Computed values

When SiH2 adsorbed on the Ru/Si-terminated (110) facet of RuSi with CsCl-type structure at an Si precoverage of 8.2 per nm² (in-plane cell area 0.97 nm²) is calculated with rev-vdW-DF2, the shortest Si-Ru distance (adsorbate Si, surface Ru) is 2.46 Å and the Si–H bond length in the adsorbate is 1.50 Å.